{"compound": "strontium gold germanide (Sr3Au4Ge4)", "space_group": "Immm, No. 71", "method": "r2SCAN", "average volume per atom [A^3/atom]": 23.8}
{"compound": "Pt5Cu2Al intermetallic", "space_group": "Pbam, No. 55", "method": "r2SCAN", "average volume per atom [A^3/atom]": 14.1}
{"compound": "SrNi2Ge2", "space_group": "P4/nmm", "method": "r2SCAN", "average volume per atom [A^3/atom]": 17.2}
{"compound": "MgTi5Ga3 intermetallic", "space_group": "P6_3/mcm, No. 193", "method": "r2SCAN", "average volume per atom [A^3/atom]": 16.2}
{"compound": "Na3Al(HPO4)(PO4)(OH)", "space_group": "C2/m, No. 12", "method": "r2SCAN", "average volume per atom [A^3/atom]": 11.0}
{"compound": "Ca3Zn2Sn7", "space_group": "P2/m", "method": "r2SCAN", "average volume per atom [A^3/atom]": 26.4}
{"compound": "lanthanum terbium chromium oxide (LaTb3Cr4O12)", "space_group": "Pm, No. 6", "method": "r2SCAN+U", "average volume per atom [A^3/atom]": 11.2}
{"compound": "Ba2OS", "space_group": "Cmc2_1, No. 36", "method": "r2SCAN+rVV10", "average volume per atom [A^3/atom]": 29.7}
{"compound": "rubidium potassium strontium iodide (Rb3K3SrI8)", "space_group": "R-3m, No. 166", "method": "r2SCAN+rVV10", "average volume per atom [A^3/atom]": 48.2}
{"compound": "LaPd2GeP", "space_group": "I4mm, No. 107", "method": "r2SCAN", "average volume per atom [A^3/atom]": 18.5}
{"compound": "Cu3TiTe2S2", "space_group": "Cmm2, No. 35", "method": "r2SCAN", "average volume per atom [A^3/atom]": 22.8}
{"compound": "LiAc2Pt4Si3", "space_group": "P-4m2", "method": "r2SCAN", "average volume per atom [A^3/atom]": 19.1}
{"compound": "platinum gold germanide (PtAuGe3)", "space_group": "C2/m, No. 12", "method": "r2SCAN", "average volume per atom [A^3/atom]": 19.2}
{"compound": "MnZr4S8", "space_group": "R-3m", "method": "r2SCAN", "average volume per atom [A^3/atom]": 21.4}
{"compound": "CmAtBr2", "space_group": "C2/m, No. 12", "method": "r2SCAN+rVV10", "average volume per atom [A^3/atom]": 40.3}
{"compound": "BaPtSi4", "space_group": "C2/m", "method": "r2SCAN", "average volume per atom [A^3/atom]": 20.2}